DFT results

ordered Sc₀.₂₅In₀.₂₅Al₀.₅N [R3̄m], (0001) plane strained biaxially by -2.4% by HSE06 hybrid DFT → calculated direct gap Eg,dir 3.415 eV
CaAl₂Te₄ [P4/nbm], (001) plane strained biaxially by +1% by r2SCAN+D4 → calculated direct gap Eg,dir 1.773 eV
SnMgSe2 [P63mc], +1.6% uniaxial strain along [1-100] by DD-PBE0 → calculated direct gap Eg,dir 2.127 eV
KAgO₂ [C2/m] by DD-RSH-CAM → calculated direct gap Eg,dir 4.479 eV
Zn2AlBiO6 [R3], -1% biaxial strain in the (11-20) plane by HSE06 hybrid DFT → calculated direct gap Eg,dir 2.612 eV
Pb₂CdSn₂S₅ [R3̄m], +1.5% biaxial (0001) strain at constant perpendicular cell length by HSE06 hybrid DFT → calculated direct gap Eg,dir 0.741 eV
HgSc₄As₄Se [R3m], +3% [112̄0] uniaxial strain by r2SCAN meta-GGA → calculated direct gap Eg,dir 1.658 eV
Hg2Zn3SSe4 [R3m], on the lattice of Cd2Zn3SSe4 by HISS → calculated direct gap Eg,dir 1.312 eV
Al₂CS [I4̄2d] by HSE06 hybrid DFT → calculated direct gap Eg,dir 2.535 eV
Ag₂CdSnSTe₃ [Cm], -1% [010] uniaxial strain by evGW0@r2SCAN → calculated direct gap Eg,dir 0.510 eV
ordered Hf₀.₅Zr₀.₅S₂ [P2/m], -3% [010] uniaxial strain by rVV10 → calculated direct gap Eg,dir 0.765 eV
SnGe₇Si₄ [P1] by HSE06 hybrid DFT → calculated direct gap Eg,dir 0.964 eV
LiZnPS₄ [I4̄] by DFT (PBEsol) → calculated direct gap Eg,dir 2.988 eV
Mo3WO12 [P1] by HSE06 hybrid DFT → calculated direct gap Eg,dir 2.845 eV
PbSe [R3̄m] by B3PW91 → calculated direct gap Eg,dir 0.525 eV [measured: PbSe (rocksalt, Fm-3m): smallest direct gap 0.29 eV (300 K)]
ordered CdS₀.₈Se₀.₂ [I4̄] by HLE17 → calculated direct gap Eg,dir 2.016 eV
ordered Mg₀.₇₅Hg₀.₂₅Se₀.₅Te₀.₅ [R3m] by B1WC → calculated direct gap Eg,dir 1.288 eV
ordered PbHg₂Se₁.₅S₁.₅ [P1], (001) plane strained biaxially by +1% by HSE06 hybrid DFT → calculated direct gap Eg,dir 2.066 eV
HfRuCoAl [F4̄3m] by HSE06 hybrid DFT (remark: doubtful) → calculated direct gap Eg,dir 0.598 eV
Cd8SSe7 [P3m1] by DFT (PBEsol) → calculated direct gap Eg,dir 0.548 eV
Al3GaC2O2 [Fmm2], +0.8% uniaxial strain along [010] by HSE06 hybrid DFT → calculated direct gap Eg,dir 2.300 eV, strain energy Es 0.515 meV atom⁻¹, uniaxial stress (tension positive) 1.816 GPa
ordered Sc₀.₅In₀.₅N [R3̄m], at 3 gigapascals by DD-RSH-CAM → calculated direct gap Eg,dir 3.683 eV
Mg₂ZnO₃ [P4/nmm], +3% [100] uniaxial strain by AM05 → calculated direct gap Eg,dir 3.043 eV
delafossite AgGaO₂ [R3̄m], at 5 gigapascals by PBEsol+D3(BJ) → calculated direct gap Eg,dir 1.977 eV [measured: AgGaO2 (β, Pna21) at ambient pressure: band gap 2.1 eV]